First-principles data

compound; space group; case; functional; vacuum work function [eV]
CaNiN; P42/mmc; (001)-oriented surface, spin polarization neglected; DFT (PBEsol); 1.97
Pr3Lu3CrSbTe; Pnnm; (010) surface; DFT (r2SCAN); 3.17
Nb2Mn3Si; P63/mmc; (21-30)-oriented surface; DFT (r2SCAN); 3.91
HfMnGe; Pnma; (112)-oriented surface; DFT (r2SCAN); 4.20
Ta2CoB2; P4/mbm; (211) surface; DFT (PBEsol); 4.42
CrMnFeC; Pna21; (310)-oriented surface; DFT (r2SCAN); 4.21
RuIr2O6; P42/mnm; (103)-oriented surface; DFT (r2SCAN); 5.32
RbAgNiF6; F-43m; (100)-oriented surface; r²SCAN+U; 6.94